Calculated properties

monoclinic Gd$_2$FeIrB$_4$ [P2$_1$/m, No. 11], (111) slab by r2SCAN+rVV10 → electron work function 3.62 eV